Calculated properties

We ran HSE06 on r2SCAN geometries on Ti-doped 3C-SiC (F-43m) with 6.25% of the Si sites substituted (3.0×10²¹ cm⁻³) (neutral dopants in a periodic supercell, undoped r2SCAN lattice parameters, without SOC) (remark: not checked against measurements) and found that its ratio of doped to pristine conduction band velocity where EF would lie with one electron per dopant, corrected for the array's zone folding is 0.87, its unfolded CB spectral weight at EF assuming 1 e⁻ per dopant is 74 %, its projection of the conduction band onto Ti atoms at the Fermi energy for one electron per dopant atom is 29 % and its contribution of the replaced host atom to the conduction band before doping, at the Fermi level for one electron per dopant is 4.7 %.
We ran LAK on r2SCAN geometries on Ge_Zn-doped Zn2SnO4 (P4122) at 3.12% Zn-site occupancy, 7.7×10²⁰ cm⁻³ (periodic supercell, dopant charge state q = 0, site next to 6 O, undoped r2SCAN cell parameters, site point group 2, SOC not included) (remark: not checked against measurements; another form is close in energy, and other methods may prefer it) and found that its band velocity renormalization v/v_undoped at the Fermi surface (corrected for Brillouin-zone folding) is 1.01, its spectral weight retained by the unfolded band at EF is 94 %, its projection of the band onto Ge atoms at the Fermi surface is 2.2 % and its fraction of the band on the replaced host atom prior to doping, at the Fermi surface is 0.6 %.
We ran r2SCAN meta-GGA on ZnTe (F-43m) with P on 1.56% of the Te sites (2.8×10²⁰ cm⁻³) (periodic array of neutral dopants, at the undoped r2SCAN+rVV10 lattice, no spin-orbit coupling) (remark: not checked against measurements) and found that its band velocity renormalization v/v_undoped at the Fermi surface (corrected for Brillouin-zone folding) is 0.98, its spectral weight retained by the unfolded band at EF is 97 %, its projection of the band onto P atoms at the Fermi surface is 2.0 % and its fraction of the band on the replaced host atom prior to doping, at the Fermi surface is 1.3 %.
When P63mc 4H-SiC with 6.25% Tl occupancy of the C sublattice (3.0×10²¹ cm⁻³) (charge-neutral periodic doping, hexagonal site bonded to 4 silicon atoms, cell fixed to the undoped r2SCAN lattice, dopant site symmetry 3m, no spin-orbit interaction) is calculated with LAK on r2SCAN geometries (remark: not checked against measurements; the structure may be peculiar to so small a cell; another form is close in energy, and other methods may prefer it), the vVB/vVB,0 after unfolding, at the one-hole-per-dopant energy is 0.73, the spectral weight retained by the unfolded valence band at the level one hole per dopant would reach is 63 %, the Tl share of the valence band at the Fermi level for one hole per dopant is 0.3 % and the replaced-atom fraction of the undoped host valence band at the level that one hole per dopant would reach is 4.6 %.
We ran TASK on r2SCAN geometries on Si3Ge (space group P-4m2) in which Be replaces 2.08% of the Si atoms (7.5×10²⁰ cm⁻³) (ordered alloy, neutral dopant supercell, mm2 site bonded to 2 Si and 2 Ge, cell not relaxed after doping (undoped r2SCAN lattice), no spin-orbit) (remark: not checked against measurements; another form is close in energy, and other methods may prefer it) and found that its band velocity renormalization v/v_undoped at the Fermi surface (corrected for Brillouin-zone folding) is 0.95, its spectral weight retained by the unfolded band at EF is 82 %, its projection of the band onto Be atoms at the Fermi surface is 4.9 % and its fraction of the band on the replaced host atom prior to doping, at the Fermi surface is 1.4 %.